{"formula": "wurtz-stannite Cu2MgSiS4", "xc": "HSEsol", "theoretical smallest direct band-gap energy E_g,dir [eV]": 3.08, "density [g/cm3]": 3.47, "signed distance to the hull of all other phases (positive above) [meV per atom]": -14, "measured": "band gap = 3.2 eV (orthorhombic), density = 3.392 g/cm³ (orthorhombic, from X-ray cell)"}
{"formula": "In2Cr3O8", "sg": "C2/m, No. 12", "xc": "r²SCAN", "shear modulus [GPa]": 67, "elastic modulus (E) [GPa]": 180}
{"formula": "Nb10C7", "sg": "C2/m", "case": "interstitial He", "xc": "r²SCAN", "binding energy of an extra helium atom to the host lattice [eV]": -2.94, "excess volume of the cell with one added He atom over the pristine cell [Å^3]": 4.4, "change in total magnetic moment of the cell on adding one He atom [μ_B]": 0.00}
{"formula": "CoNiSi4", "sg": "P4/mmm, No. 123", "case": "(112)-oriented surface, spin polarisation off", "xc": "LDA", "electron work function [eV]": 5.19}
{"formula": "Al5Si", "sg": "Cmmm, No. 65", "case": "(110)-oriented surface", "xc": "r²SCAN", "electron work function [eV]": 4.38}
{"formula": "Cs2CdSnO4", "sg": "I-4", "xc": "HSE06", "theoretical electronic band gap [eV]": 3.41}
{"formula": "La2BiN", "sg": "P4/nmm, No. 129", "xc": "r²SCAN", "ΔE_f [eV per atom]": -1.49}
{"formula": "Ta5Mo4", "sg": "I4/mmm, No. 139", "xc": "r²SCAN", "ΔE_f [eV per atom]": -0.17}